{"compound": "gaseous HfCp2(NH2)2⁻", "system": "doublet, anion of: diamidobis(cyclopentadienyl)hafnium", "method": "ωB97X-D3(BJ)", "remark": "more diffuse functions might bind the anion more; the ion is at best metastable", "N–Hf–N interatomic angle [deg]": 81}
{"compound": "gaseous HfCp(NMe2)2", "system": "name: (cyclopentadienyl)bis(dimethylamido)hafnium", "method": "ωB97X-D3(BJ)", "N–Hf–N interatomic angle [deg]": 114}
{"compound": "gaseous HfCl2(NMe2)2⁺", "system": "doublet, cation of: dichlorobis(dimethylamido)hafnium", "method": "ωB97X-D3(BJ)", "N–Hf–N interatomic angle [deg]": 94}